Relaxed structures from a DFT study of these cases:
- a Si dangling bond (backed by two Si and one O) with B in place of the Si near the interface of HfSiO4 on Si(001)
- a Si dangling bond (backed by two Si and one O) near the interface of HfSiO4 on Si(001)

They can include metastable forms and reference structures, such as a clean host or a free molecule. Learned potentials proposed many of the starting structures, and made any amorphous part.

A periodic cell (BH3Hf19O88Si122, charge -4), relaxed in r2SCAN:
233
Lattice="10.8885 0 0 0 10.8885 0 -1.2979 0.0441 32.6726" pbc="T T T"
O 1.178 3.948 0.048
O 9.214 1.445 0.105
Si 4.714 5.835 0.429
Si 0.229 5.23 0.496
Si 5.627 10.25 0.488
Si 10.324 0.378 0.687
Si 8.081 2.507 0.653
Si 7.403 8.65 0.655
Si 2.25 2.906 0.77
Si 2.521 7.929 0.75
Si 6.464 1.245 1.79
Si 9.306 4.188 1.753
Si 6.383 6.868 1.783
Si 3.814 4.189 1.902
Si 3.837 9.507 1.859
Si 9.18 9.581 1.884
Si 1.017 1.423 2.056
Si 1.088 6.734 2.087
Si 5.157 2.706 3.139
Si 7.874 5.518 3.08
Si 2.46 0.011 3.219
Si 10.533 8.181 3.226
Si 7.854 0.037 3.295
Si 10.558 2.852 3.308
Si 5.115 8.156 3.293
Si 2.496 5.447 3.401
Si 6.549 4.101 4.498
Si 3.794 1.398 4.594
Si 9.217 1.431 4.638
Si 9.181 6.826 4.595
Si 1.07 9.536 4.576
Si 6.495 9.539 4.649
Si 1.067 4.114 4.712
Si 3.817 6.839 4.724
Si 10.612 0.045 5.942
Si 5.136 0.049 5.978
Si 2.442 2.715 6.005
Si 7.867 2.788 5.967
Si 5.209 5.441 5.963
Si 10.562 5.513 5.989
Si 2.419 8.21 6.003
Si 7.871 8.178 5.995
Si 6.513 1.409 7.321
Si 3.818 4.102 7.324
Si 1.055 6.845 7.346
Si 9.258 9.557 7.311
Si 1.078 1.365 7.363
Si 9.237 4.124 7.352
Si 6.53 6.808 7.369
Si 3.79 9.571 7.36
Si 2.44 0.03 8.744
Si 7.886 0.033 8.662
Si -0.286 2.749 8.708
Si 5.171 2.756 8.696
Si 2.451 5.482 8.67
Si 7.898 5.47 8.741
Si -0.287 8.209 8.698
Si 5.151 8.186 8.709
Si 3.833 1.408 10.074
Si 9.221 1.379 10.059
Si 1.107 4.125 10.058
Si 6.519 4.101 10.096
Si 3.778 6.831 10.079
Si 9.262 6.854 10.081
Si 1.071 9.535 10.091
Si 6.538 9.562 10.06
Si 5.197 0.044 11.422
Si 7.86 2.711 11.441
Si 2.49 2.784 11.409
Si -0.246 5.504 11.407
Si 5.155 5.488 11.421
Si 7.886 8.199 11.436
Si -0.311 10.9 11.4
Si 2.43 8.184 11.455
Si 1.106 1.377 12.663
Si 9.247 4.13 12.697
Si 3.845 4.132 12.833
Si 6.499 6.846 12.788
Si 3.837 9.562 12.759
Si 9.232 9.558 12.821
Si 6.527 1.351 12.879
Si 1.067 6.846 12.856
Si -0.243 2.732 13.942
Si 2.402 0.032 14.034
Si 7.859 5.422 14.038
Si 5.191 8.255 14.134
Si 5.181 2.75 14.23
Si 2.485 5.51 14.185
Si -0.313 8.208 14.206
Si 7.883 10.87 14.253
Si 9.439 1.342 15.378
Si 1.079 4.046 15.363
Si 9.089 6.826 15.45
Si 3.678 1.388 15.472
Si 3.856 6.914 15.54
Si 1.022 9.693 15.502
Si 6.644 4.066 15.563
Si 6.526 9.478 15.704
B 0.171 0.487 16.198
Si -0.485 5.272 16.529
Si 8.4 2.932 16.737
Si 5.619 5.869 16.664
Si 2.011 2.439 16.782
Si 2.685 8.562 16.75
Si 4.895 10.804 16.791
Si 7.301 7.522 16.853
O 0.882 1.246 17.133
O 9.415 4.154 17.235
O 3.801 9.68 17.544
O 0.334 6.112 17.682
H 5.212 5.481 18.041
O 5.339 0.83 18.108
O 8.164 2.081 18.104
O 2.291 2.908 18.332
O 2.111 8.161 18.266
O 7.609 7.53 18.502
Hf 0.593 7.148 19.253
Si 4.775 1.007 19.596
O 3.145 0.651 19.654
O 9.929 8.562 19.727
Hf 3.194 9.404 19.738
O -0.306 0.461 19.762
Hf 8.841 1.744 19.899
Hf 1.51 2.1 19.96
O 9.8 5.887 20.012
O 4.141 7.746 20.144
O 5.082 2.451 20.24
O -0.134 3.261 20.152
O 7.543 0.387 20.29
O 4.325 5.058 20.27
O 1.928 6.248 20.334
Hf 8.248 7.302 20.319
O 1.295 9.259 20.29
Si -0.213 9.856 20.438
O 8.309 3.64 20.473
O 5.218 10.548 20.458
Si 9.701 4.393 20.72
Si 3.492 6.374 20.751
Si 4.232 3.623 21.009
O 2.691 3.179 21.087
O 7.606 8.992 21.257
Si 6.634 10.373 21.41
O 7.056 6.229 21.66
O 1.376 0.952 21.894
O -0.617 9.91 22.005
O 9.349 1.66 22.105
O 3.177 9.766 22.056
O 9.96 4.738 22.297
O 3.595 6.555 22.339
O 9.296 7.375 22.366
O 4.898 3.881 22.505
O 6.916 0.578 22.632
O 5.749 9.253 22.594
Si 2.664 0.29 22.704
O 3.819 1.364 22.938
Si 8.028 1.67 23.105
Si 9.656 6.041 23.221
Hf 7.341 8.01 23.171
Hf -0.189 0.376 23.28
Hf 6.551 5.055 23.315
Hf 4.111 8.219 23.275
O 7.336 3.107 23.367
O 5.735 6.968 23.874
O 2.069 7.994 24.013
O 8.252 5.885 24.062
O 1.848 10.893 24.097
Hf 4.591 2.683 24.202
O 0.039 6.175 24.191
O 8.897 0.981 24.342
O 7.841 9.128 24.663
Si 1.341 6.818 24.878
O -0.241 9.998 24.929
O 5.696 1.296 25.011
O 3.986 9.196 25.144
O 5.633 4.385 25.178
O 2.439 5.663 25.208
O 3.02 3.118 25.326
Hf 1.757 9.429 25.715
Hf 8.872 10.309 25.79
Si 2.536 4.392 26.21
O 0.962 7.677 26.196
Si 5.92 1.085 26.576
Si 4.524 9.255 26.68
O 7.452 0.664 26.926
O -1.05 1.176 26.942
O 1.081 4.277 26.941
O 5.661 8.16 27.054
O 5.059 10.72 27.064
Hf 5.719 4.415 27.233
O 1.217 10.66 27.171
O 5.621 2.482 27.292
O 3.604 4.621 27.434
O 9.012 9.16 27.4
O 3.149 9.093 27.496
O 7.642 4.698 27.749
Si 0.22 0.782 27.811
O 1.141 2.019 28.394
O 5.204 6.153 28.65
Si 5.821 7.658 28.618
Hf 8.426 1.084 28.687
Hf 0.61 4.105 28.797
O 9.577 3.177 28.895
Si 8.525 8.868 28.91
Si 8.665 4.577 29.006
O 7.41 7.673 28.979
O 3.547 0.855 29.055
O -0.906 5.579 29.082
O -0.568 0.286 29.165
O 5.266 3.812 29.529
O 7.877 10.244 29.463
Si 2.317 1.697 29.582
O 1.641 5.713 29.631
O 4.933 8.592 29.567
Hf 3.687 5.055 29.725
Hf 3.372 9.802 29.725
O 7.163 2.06 29.76
O -1.04 8.487 29.826
O 2.422 3.309 29.893
O 1.661 8.789 29.983
O 7.732 4.523 30.339
Si 6.547 3.38 30.437
Hf 0.252 7.024 30.523
O 1.589 0.67 30.604
Hf 0.185 10.106 30.776
O 3.946 5.42 31.588
O 3.875 10.292 31.578
O -0.962 6.116 31.751
H 6.531 8.309 31.949
O 6.09 3.175 31.954
O -1.071 10.872 32.007
O 0.331 8.497 32.105
H 1.653 2.259 32.337
O 2.124 6.839 32.543

A periodic cell (BH3Hf19O88Si122, charge -3, net moment 1 μB), relaxed in r2SCAN:
233
Lattice="10.8885 0 0 0 10.8885 0 -1.2979 0.0441 32.6726" pbc="T T T"
O 3.557 6.817 0.025
O 9.244 1.442 0.138
O 1.203 3.948 0.081
Si 0.25 5.231 0.5
Si 4.8 5.791 0.463
Si 5.631 10.254 0.488
Si 10.347 0.366 0.715
Si 8.105 2.506 0.661
Si 7.427 8.658 0.667
Si 2.274 2.897 0.788
Si 2.55 7.928 0.759
Si 6.482 1.248 1.796
Si 9.324 4.19 1.764
Si 6.433 6.877 1.821
Si 3.839 4.168 1.935
Si 3.846 9.529 1.88
Si 9.192 9.586 1.91
Si 1.036 1.421 2.077
Si 1.105 6.734 2.096
Si 7.888 5.502 3.109
Si 2.469 0.005 3.247
Si 5.187 2.695 3.17
Si 10.551 8.184 3.242
Si 7.86 0.039 3.308
Si 10.573 2.855 3.318
Si 5.119 8.152 3.31
Si 2.512 5.443 3.416
Si 6.563 4.095 4.523
Si 3.807 1.392 4.602
Si 9.224 1.436 4.641
Si 9.19 6.829 4.594
Si 1.078 9.535 4.593
Si 6.5 9.54 4.648
Si 1.08 4.112 4.715
Si 3.822 6.837 4.741
Si 10.614 0.045 5.937
Si 5.141 0.039 5.976
Si 2.449 2.712 5.997
Si 7.878 2.78 5.976
Si 5.217 5.436 5.964
Si 10.57 5.506 5.976
Si 2.421 8.208 6.006
Si 7.871 8.174 5.985
Si 6.517 1.401 7.322
Si 3.823 4.097 7.321
Si 1.05 6.846 7.342
Si 9.254 9.56 7.304
Si 1.081 1.365 7.359
Si 9.243 4.126 7.353
Si 6.534 6.806 7.367
Si 3.789 9.572 7.361
Si 2.445 5.475 8.648
Si 2.438 0.029 8.732
Si 7.884 0.027 8.652
Si -0.283 2.748 8.694
Si 5.172 2.752 8.684
Si 7.899 5.468 8.731
Si -0.292 8.21 8.682
Si 5.15 8.184 8.694
Si 9.22 1.378 10.039
Si 1.107 4.123 10.04
Si 6.535 9.558 10.045
Si 3.829 1.407 10.057
Si 6.517 4.099 10.078
Si 3.771 6.826 10.053
Si 9.258 6.856 10.065
Si 1.066 9.536 10.072
Si 5.192 0.042 11.402
Si 7.858 2.708 11.42
Si 2.488 2.783 11.392
Si -0.248 5.502 11.385
Si 5.148 5.485 11.399
Si 2.424 8.179 11.432
Si 7.882 8.197 11.42
Si -0.315 10.901 11.382
Si 1.102 1.379 12.646
Si 9.245 4.127 12.674
Si 3.83 9.561 12.737
Si 3.84 4.132 12.818
Si 1.064 6.841 12.836
Si 6.492 6.844 12.77
Si 9.226 9.56 12.804
Si 6.521 1.351 12.86
Si -0.249 2.736 13.925
Si 2.401 0.03 14.015
Si 7.854 5.418 14.019
Si 5.181 8.255 14.12
Si 5.176 2.75 14.211
Si 2.48 5.507 14.171
Si -0.319 8.204 14.181
Si 7.876 10.871 14.233
Si 9.427 1.344 15.359
Si 1.07 4.051 15.353
Si 9.083 6.826 15.428
Si 3.676 1.388 15.458
Si 6.637 4.064 15.548
Si 3.848 6.912 15.528
Si 1.019 9.681 15.477
Si 6.518 9.483 15.687
B 0.157 0.473 16.174
Si -0.492 5.279 16.525
Si 8.398 2.932 16.734
Si 5.615 5.869 16.656
Si 2.002 2.437 16.774
Si 7.301 7.527 16.849
Si 2.679 8.566 16.751
Si 4.887 10.806 16.789
O 0.877 1.236 17.092
O 9.404 4.162 17.224
O 3.797 9.68 17.535
O 0.32 6.129 17.671
H 5.218 5.487 18.037
O 5.331 0.832 18.102
O 8.168 2.08 18.099
O 2.267 2.896 18.325
O 2.095 8.175 18.262
O 7.608 7.53 18.493
Hf 0.585 7.152 19.255
Si 4.77 1.01 19.594
O 3.139 0.655 19.651
O 9.92 8.567 19.726
Hf 3.186 9.409 19.75
O -0.308 0.464 19.762
Hf 8.837 1.747 19.902
Hf 1.505 2.107 19.974
O 9.796 5.891 20.01
O 4.139 7.749 20.124
O 5.079 2.456 20.233
O -0.138 3.265 20.155
O 7.536 0.392 20.29
O 4.327 5.063 20.264
O 1.928 6.25 20.321
Hf 8.242 7.306 20.319
O 1.286 9.254 20.295
Si -0.22 9.859 20.44
O 8.304 3.643 20.47
O 5.212 10.552 20.457
Si 9.695 4.397 20.722
Si 3.492 6.38 20.74
Si 4.234 3.629 21.005
O 2.691 3.188 21.086
O 7.597 8.995 21.255
Si 6.628 10.377 21.411
O 7.052 6.232 21.657
O 1.372 0.955 21.894
O -0.624 9.916 22.007
O 9.344 1.664 22.106
O 3.171 9.766 22.052
O 9.952 4.743 22.298
O 3.591 6.568 22.327
O 9.291 7.38 22.362
O 4.896 3.886 22.502
O 6.912 0.581 22.634
O 5.742 9.257 22.596
Si 2.66 0.291 22.703
O 3.815 1.365 22.936
Si 8.022 1.675 23.106
Si 9.652 6.047 23.221
Hf 7.336 8.014 23.171
Hf -0.194 0.382 23.281
Hf 6.549 5.059 23.311
Hf 4.108 8.221 23.281
O 7.33 3.111 23.369
O 5.729 6.97 23.875
O 2.066 7.996 24.02
O 8.246 5.894 24.061
O 1.843 10.894 24.096
Hf 4.585 2.686 24.197
O 0.035 6.181 24.191
O 8.893 0.987 24.344
O 7.836 9.131 24.664
Si 1.335 6.821 24.883
O -0.244 10.007 24.936
O 5.685 1.302 25.016
O 5.627 4.388 25.18
O 2.432 5.666 25.219
O 3.976 9.202 25.153
O 3.019 3.121 25.33
Hf 1.747 9.434 25.715
Hf 8.864 10.316 25.787
Si 2.533 4.392 26.215
O 0.957 7.683 26.201
Si 5.913 1.091 26.579
Si 4.521 9.259 26.686
O 7.447 0.675 26.926
O 1.077 4.272 26.948
O -1.054 1.178 26.957
O 5.65 8.157 27.061
O 5.06 10.722 27.073
Hf 5.712 4.417 27.223
O 1.21 10.652 27.188
O 5.617 2.486 27.304
O 3.596 4.616 27.447
O 8.997 9.173 27.406
O 3.151 9.098 27.513
O 7.635 4.702 27.744
Si 0.214 0.776 27.824
O 1.135 2.014 28.41
Si 5.809 7.651 28.621
Hf 8.418 1.087 28.686
O 5.198 6.144 28.656
Hf 0.608 4.099 28.8
O 9.577 3.194 28.898
Si 8.498 8.881 28.909
Si 8.656 4.588 28.999
O 7.397 7.675 28.983
O 3.541 0.847 29.071
O -0.915 5.596 29.072
O -0.576 0.285 29.184
O 7.853 10.254 29.468
Si 2.313 1.694 29.595
O 5.259 3.806 29.552
O 4.922 8.576 29.581
Hf 3.689 5.047 29.733
O 1.629 5.715 29.652
Hf 3.364 9.787 29.714
O 7.174 2.07 29.775
O -1.07 8.497 29.833
O 2.417 3.308 29.902
O 1.638 8.784 29.956
O 7.729 4.54 30.337
Si 6.553 3.389 30.446
Hf 0.202 7.019 30.464
O 1.581 0.672 30.623
Hf 0.194 10.103 30.779
O 3.97 5.394 31.606
O 3.865 10.265 31.585
O -0.944 6.098 31.746
O 6.115 3.181 31.971
H 6.545 8.308 31.962
O -1.052 10.822 32.047
O 0.388 8.445 32.087
H 1.68 2.248 32.359

A periodic cell (BH3Hf19O88Si122, charge -2), relaxed in r2SCAN:
233
Lattice="10.8885 0 0 0 10.8885 0 -1.2979 0.0441 32.6726" pbc="T T T"
O 9.251 1.438 0.149
O 1.209 3.946 0.083
O 3.579 6.817 0.063
Si 0.253 5.229 0.49
Si 4.817 5.781 0.462
Si 5.629 10.252 0.476
Si 10.353 0.357 0.712
Si 8.109 2.506 0.657
Si 7.432 8.657 0.658
Si 2.281 2.894 0.78
Si 2.552 7.929 0.751
Si 6.484 1.248 1.791
Si 9.326 4.19 1.76
Si 6.444 6.878 1.822
Si 3.845 4.161 1.934
Si 3.844 9.534 1.879
Si 9.192 9.582 1.91
Si 1.042 1.419 2.072
Si 1.104 6.736 2.089
Si 7.886 5.497 3.115
Si 5.193 2.693 3.177
Si 10.557 8.184 3.249
Si 7.856 0.036 3.307
Si 10.579 2.853 3.317
Si 5.122 8.155 3.311
Si 2.467 10.891 3.255
Si 2.508 5.44 3.415
Si 6.564 4.094 4.529
Si 3.808 1.391 4.603
Si 9.223 1.434 4.636
Si 9.19 6.826 4.594
Si 1.079 9.534 4.601
Si 1.081 4.11 4.714
Si 3.821 6.836 4.736
Si 6.5 9.541 4.65
Si 10.613 0.043 5.942
Si 5.145 0.035 5.981
Si 2.446 2.715 6.001
Si 7.877 2.778 5.98
Si 5.217 5.435 5.966
Si 10.574 5.5 5.979
Si 2.419 8.207 6.012
Si 7.864 8.174 5.988
Si 6.517 1.4 7.327
Si 3.822 4.098 7.325
Si 1.048 6.845 7.346
Si 9.25 9.56 7.307
Si 1.078 1.366 7.361
Si 9.241 4.124 7.357
Si 6.53 6.805 7.371
Si 3.787 9.571 7.366
Si 2.44 5.473 8.649
Si 2.432 0.028 8.732
Si 7.877 0.024 8.655
Si -0.283 2.747 8.696
Si 5.172 2.752 8.685
Si 7.894 5.466 8.731
Si -0.294 8.209 8.683
Si 5.15 8.184 8.697
Si 9.216 1.376 10.037
Si 1.105 4.121 10.038
Si 6.529 9.556 10.048
Si 3.826 1.407 10.054
Si 6.513 4.1 10.078
Si 3.768 6.824 10.051
Si 9.253 6.854 10.064
Si 1.061 9.537 10.071
Si 5.185 0.043 11.398
Si 7.853 2.705 11.414
Si 2.488 2.784 11.388
Si -0.252 5.498 11.378
Si 5.145 5.485 11.398
Si 2.418 8.176 11.426
Si 7.876 8.192 11.42
Si -0.319 10.902 11.38
Si 1.1 1.383 12.638
Si 9.24 4.123 12.666
Si 3.822 9.559 12.731
Si 3.837 4.133 12.816
Si 1.06 6.833 12.827
Si 6.487 6.841 12.771
Si 9.222 9.558 12.797
Si 6.512 1.352 12.851
Si -0.25 2.743 13.916
Si 2.405 0.032 14.005
Si 7.85 5.412 14.018
Si 5.171 8.257 14.122
Si 5.173 2.751 14.206
Si 2.476 5.506 14.165
Si -0.328 8.194 14.165
Si 7.865 10.867 14.219
Si 9.407 1.349 15.339
Si 1.063 4.058 15.352
Si 9.08 6.823 15.422
Si 3.681 1.389 15.455
Si 6.632 4.062 15.549
Si 3.84 6.909 15.529
Si 1.022 9.656 15.457
Si 6.514 9.489 15.683
B 0.14 0.455 16.146
Si -0.494 5.286 16.534
Si 8.4 2.933 16.743
Si 5.614 5.87 16.662
Si 1.998 2.438 16.767
Si 2.683 8.573 16.767
Si 4.886 10.807 16.796
Si 7.304 7.532 16.855
O 0.874 1.222 17.019
O 9.401 4.167 17.227
O 3.801 9.682 17.533
O 0.319 6.144 17.668
H 5.227 5.5 18.048
O 5.33 0.835 18.103
O 8.181 2.067 18.096
O 2.232 2.869 18.324
O 2.083 8.192 18.266
O 7.611 7.53 18.493
Hf 0.583 7.154 19.266
Si 4.771 1.012 19.599
O 3.14 0.659 19.656
O 9.919 8.57 19.726
O -0.302 0.463 19.762
Hf 3.185 9.416 19.783
Hf 8.839 1.744 19.912
Hf 1.507 2.114 20.009
O 9.798 5.892 20.011
O 4.144 7.751 20.11
O 5.083 2.459 20.231
O -0.135 3.268 20.167
O 7.534 0.392 20.292
O 4.34 5.066 20.259
O 1.938 6.248 20.311
Hf 8.241 7.306 20.327
O 1.282 9.244 20.313
Si -0.223 9.858 20.447
O 8.304 3.643 20.463
O 5.212 10.553 20.459
Si 9.692 4.399 20.726
Si 3.502 6.383 20.734
Si 4.247 3.637 21.007
O 2.702 3.202 21.093
O 7.596 8.995 21.258
Si 6.627 10.378 21.417
O 7.054 6.232 21.658
O 1.376 0.956 21.899
O -0.629 9.921 22.012
O 9.345 1.665 22.105
O 3.172 9.767 22.05
O 9.944 4.745 22.301
O 3.598 6.575 22.319
O 9.294 7.382 22.358
O 4.906 3.889 22.504
O 6.913 0.585 22.637
O 5.741 9.259 22.599
Si 2.664 0.291 22.709
O 3.818 1.365 22.933
Si 8.025 1.677 23.109
Si 9.654 6.052 23.223
Hf 7.339 8.015 23.176
Hf -0.193 0.382 23.289
Hf 6.556 5.058 23.318
Hf 4.115 8.216 23.291
O 7.34 3.116 23.372
O 5.73 6.972 23.879
O 2.072 7.996 24.022
O 8.248 5.908 24.065
O 1.846 10.893 24.099
Hf 4.583 2.687 24.198
O 0.041 6.183 24.186
O 8.897 0.989 24.346
O 7.835 9.137 24.665
Si 1.34 6.82 24.883
O -0.243 10.007 24.94
O 5.685 1.307 25.017
O 5.628 4.39 25.179
O 2.437 5.666 25.219
O 3.976 9.204 25.159
O 3.02 3.12 25.332
Hf 1.747 9.433 25.717
Hf 8.863 10.318 25.79
Si 2.533 4.392 26.215
O 0.961 7.681 26.203
Si 5.913 1.095 26.58
Si 4.525 9.263 26.688
O 7.448 0.678 26.925
O 1.076 4.274 26.946
O -1.053 1.179 26.957
O 5.654 8.161 27.065
O 5.061 10.727 27.076
Hf 5.713 4.42 27.219
O 1.21 10.646 27.196
O 5.62 2.49 27.307
O 8.992 9.174 27.408
O 3.595 4.615 27.451
O 3.157 9.1 27.521
O 7.634 4.707 27.743
Si 0.214 0.777 27.824
O 1.135 2.014 28.41
Si 5.808 7.65 28.624
Hf 8.416 1.09 28.684
O 5.197 6.143 28.655
Hf 0.607 4.098 28.796
O 9.577 3.2 28.896
Si 8.49 8.885 28.908
Si 8.654 4.592 28.997
O 7.395 7.675 28.991
O 3.539 0.845 29.073
O -0.917 5.603 29.07
O -0.578 0.288 29.185
O 7.85 10.259 29.47
Si 2.313 1.696 29.594
O 5.257 3.805 29.557
O 4.92 8.571 29.588
Hf 3.689 5.046 29.726
O 1.626 5.717 29.653
Hf 3.361 9.781 29.697
O 7.177 2.072 29.78
O -1.075 8.501 29.831
O 2.415 3.309 29.902
O 1.63 8.783 29.945
O 7.729 4.545 30.337
Si 6.554 3.393 30.444
Hf 0.19 7.017 30.441
O 1.578 0.676 30.626
Hf 0.197 10.104 30.769
O 3.974 5.392 31.605
O 3.858 10.26 31.581
O -0.943 6.096 31.741
O 6.12 3.184 31.973
H 6.553 8.3 31.956
O 0.402 8.433 32.077
O -1.048 10.805 32.052
H 1.691 2.244 32.355

A periodic cell (BH3Hf19O88Si122, charge -1, net moment 1 μB), relaxed in r2SCAN:
233
Lattice="10.8885 0 0 0 10.8885 0 -1.2979 0.0441 32.6726" pbc="T T T"
O 9.25 1.436 0.145
O 1.208 3.944 0.074
O 3.588 6.819 0.069
Si 4.824 5.779 0.448
Si 0.253 5.23 0.471
Si 5.63 10.252 0.459
Si 8.108 2.506 0.644
Si 7.434 8.656 0.639
Si 10.353 0.354 0.699
Si 2.553 7.93 0.737
Si 2.282 2.892 0.763
Si 9.328 4.189 1.746
Si 6.483 1.246 1.778
Si 6.449 6.879 1.807
Si 3.846 4.158 1.918
Si 3.844 9.535 1.865
Si 9.193 9.577 1.895
Si 1.043 1.418 2.057
Si 1.105 6.735 2.074
Si 7.888 5.495 3.103
Si 5.193 2.693 3.165
Si 10.559 8.181 3.237
Si 2.467 10.891 3.244
Si 7.857 0.033 3.294
Si 10.581 2.851 3.304
Si 5.124 8.157 3.297
Si 2.507 5.437 3.4
Si 6.563 4.093 4.516
Si 3.807 1.392 4.592
Si 9.224 1.432 4.62
Si 9.191 6.825 4.582
Si 1.08 9.532 4.588
Si 6.501 9.54 4.637
Si 1.081 4.109 4.7
Si 3.822 6.835 4.717
Si 10.613 0.04 5.936
Si 5.146 0.032 5.974
Si 2.445 2.716 5.995
Si 7.878 2.776 5.97
Si 5.217 5.435 5.958
Si 10.576 5.497 5.974
Si 2.421 8.205 6.004
Si 7.863 8.175 5.98
Si 6.517 1.4 7.319
Si 3.821 4.099 7.317
Si 9.24 4.122 7.349
Si 1.05 6.844 7.338
Si 9.248 9.559 7.3
Si 1.077 1.365 7.354
Si 6.529 6.806 7.364
Si 3.787 9.569 7.358
Si 2.44 5.472 8.65
Si 2.432 0.026 8.73
Si 7.877 0.022 8.654
Si -0.284 2.746 8.695
Si 5.17 2.753 8.681
Si 7.892 5.464 8.729
Si -0.295 8.209 8.681
Si 5.15 8.184 8.698
Si 9.216 1.375 10.035
Si 1.103 4.12 10.036
Si 6.53 9.555 10.047
Si 3.825 1.407 10.05
Si 6.51 4.099 10.075
Si 3.768 6.824 10.05
Si 9.252 6.853 10.061
Si 1.06 9.537 10.069
Si 5.182 0.043 11.4
Si 7.851 2.704 11.416
Si 2.489 2.785 11.39
Si -0.254 5.496 11.38
Si 5.143 5.483 11.403
Si 2.416 8.175 11.429
Si 7.877 8.192 11.423
Si -0.32 10.9 11.384
Si 1.099 1.385 12.64
Si 9.238 4.121 12.666
Si 3.818 9.561 12.732
Si 3.834 4.133 12.82
Si 1.06 6.83 12.827
Si 6.486 6.84 12.773
Si 9.221 9.557 12.801
Si 6.509 1.353 12.852
Si -0.252 2.747 13.925
Si 2.408 0.033 14.014
Si 7.849 5.409 14.029
Si 5.166 8.256 14.133
Si 5.172 2.753 14.213
Si 2.473 5.504 14.175
Si -0.33 8.19 14.17
Si 7.864 10.867 14.223
Si 9.401 1.352 15.344
Si 1.058 4.063 15.365
Si 9.079 6.822 15.429
Si 3.686 1.389 15.465
Si 3.837 6.906 15.54
Si 1.027 9.642 15.461
Si 6.628 4.062 15.559
Si 6.514 9.494 15.689
B 0.134 0.442 16.15
Si -0.495 5.294 16.556
Si 5.613 5.871 16.68
Si 1.998 2.438 16.78
Si 8.4 2.933 16.763
Si 2.686 8.575 16.793
Si 4.887 10.806 16.812
Si 7.307 7.536 16.872
O 0.879 1.213 16.997
O 9.396 4.173 17.237
O 3.807 9.679 17.535
O 0.321 6.159 17.673
O 5.332 0.836 18.111
O 8.186 2.058 18.102
H 5.233 5.508 18.07
O 2.22 2.861 18.332
O 2.077 8.202 18.281
O 7.612 7.53 18.5
Hf 0.582 7.157 19.289
Si 4.772 1.011 19.609
O 3.141 0.659 19.658
O 9.914 8.572 19.733
O -0.302 0.46 19.768
Hf 3.184 9.421 19.83
Hf 8.84 1.738 19.929
Hf 1.507 2.116 20.037
O 9.801 5.891 20.016
O 4.149 7.75 20.106
O 5.085 2.461 20.233
O -0.132 3.269 20.177
O 7.529 0.39 20.298
O 4.346 5.066 20.258
O 1.945 6.248 20.315
Hf 8.239 7.303 20.345
O 1.274 9.233 20.332
O 8.306 3.642 20.46
Si -0.228 9.857 20.46
O 5.209 10.551 20.467
Si 9.692 4.398 20.733
Si 3.51 6.382 20.736
Si 4.255 3.64 21.013
O 2.708 3.209 21.101
O 7.595 8.995 21.266
Si 6.625 10.376 21.43
O 7.053 6.231 21.662
O 1.379 0.955 21.903
O -0.636 9.925 22.023
O 9.344 1.666 22.107
O 3.171 9.766 22.053
O 9.938 4.743 22.308
O 3.606 6.576 22.32
O 9.295 7.381 22.358
O 4.912 3.89 22.507
O 6.913 0.586 22.644
O 5.739 9.258 22.607
Si 2.666 0.291 22.718
O 3.822 1.365 22.93
Si 8.026 1.678 23.115
Si 9.655 6.053 23.229
Hf 7.341 8.014 23.188
Hf -0.192 0.383 23.302
Hf 6.559 5.054 23.329
Hf 4.122 8.208 23.307
O 7.346 3.119 23.376
O 5.732 6.972 23.89
O 2.076 7.997 24.024
O 8.248 5.918 24.07
O 1.847 10.895 24.105
Hf 4.58 2.687 24.201
O 0.043 6.186 24.188
O 8.902 0.992 24.349
O 7.832 9.144 24.668
Si 1.343 6.82 24.885
O -0.241 10.008 24.945
O 5.681 1.307 25.018
O 5.626 4.389 25.177
O 2.441 5.664 25.216
O 3.975 9.208 25.164
O 3.017 3.117 25.334
Hf 1.747 9.432 25.723
Hf 8.863 10.321 25.795
Si 2.531 4.391 26.213
O 0.967 7.678 26.207
Si 5.913 1.097 26.582
Si 4.53 9.265 26.691
O 7.449 0.683 26.923
O 1.073 4.277 26.941
O -1.052 1.18 26.954
O 5.655 8.161 27.067
O 5.065 10.727 27.082
Hf 5.713 4.422 27.218
O 1.208 10.637 27.208
O 5.621 2.492 27.308
O 8.988 9.174 27.407
O 3.592 4.614 27.451
O 3.162 9.101 27.525
O 7.632 4.712 27.741
Si 0.213 0.778 27.822
O 1.136 2.016 28.403
Si 5.807 7.651 28.625
Hf 8.414 1.096 28.682
O 5.195 6.144 28.653
Hf 0.606 4.098 28.789
O 9.575 3.205 28.894
Si 8.483 8.889 28.908
Si 8.652 4.597 28.993
O 7.392 7.678 28.997
O 3.542 0.846 29.067
O -0.917 5.609 29.065
O -0.582 0.296 29.185
O 7.847 10.265 29.469
Si 2.315 1.696 29.586
O 5.256 3.807 29.553
O 1.625 5.718 29.648
O 4.916 8.57 29.59
Hf 3.687 5.046 29.713
Hf 3.357 9.78 29.68
O 7.178 2.075 29.784
O -1.078 8.506 29.827
O 2.414 3.31 29.898
O 1.625 8.779 29.936
O 7.729 4.55 30.335
Si 6.554 3.398 30.438
Hf 0.186 7.018 30.418
O 1.579 0.674 30.617
Hf 0.199 10.104 30.755
O 3.978 5.391 31.598
O 3.855 10.262 31.573
O -0.944 6.1 31.731
H 6.558 8.297 31.94
O 6.118 3.19 31.97
O -1.044 10.8 32.048
O 0.404 8.431 32.068
H 1.69 2.237 32.342
